DFT results

1. reaction Ir(C2H4)2(Cp)* → Ir(cyclo[CCHCHCHCH])(C2H4)2* + H* on Ir(211) precovered with 7.7 O per nm², simulation cell of 1.82 nm² in the surface plane: rev-vdW-DF2 length of the breaking C-H bond in the transition state 1.45 Å, magnitude of the imaginary vibrational wavenumber at the saddle point, slab kept rigid 771 1/cm, transition-state net Bader charge of the adsorbate 1.16 e, ΔZPE‡ (forward) -0.13 eV
2. CH₂CC* → CHCC* + H* on Co/Si-terminated CoSi₂(110): rev-vdW-DF2 length of the breaking C-H bond in the transition state 1.61 Å, magnitude of the imaginary vibrational wavenumber at the saddle point, slab kept rigid 835 1/cm, transition-state net Bader charge of the adsorbate -1.57 e, ΔZPE‡ (forward) -0.16 eV
3. H-elimination step cyclo[CH(O)CHCHCHCH]* → cyclo[CCHCH(O)CHCH]* + H* on an Rh(100) slab: rev-vdW-DF2 length of the breaking C-H bond in the transition state 1.70 Å, magnitude of the imaginary vibrational wavenumber at the saddle point, slab kept rigid 793 1/cm, transition-state net Bader charge of the adsorbate -0.72 e, ΔZPE‡ (forward) -0.20 eV
4. reaction Ni(dmap)2* → Ni(CH3N(CH3)CH2C(CH3)O)(dmap)* + H* on Al/Ni-terminated NiAl(110) precovered with 2.4 CH3 per nm², 1.64 nm² cell, dmap: 1-dimethylamino-2-propoxide: rev-vdW-DF2 length of the breaking C-H bond in the transition state 1.69 Å, magnitude of the imaginary vibrational wavenumber at the saddle point, slab kept rigid 832 1/cm, transition-state net Bader charge of the adsorbate -1.07 e, ΔZPE‡ (forward) -0.19 eV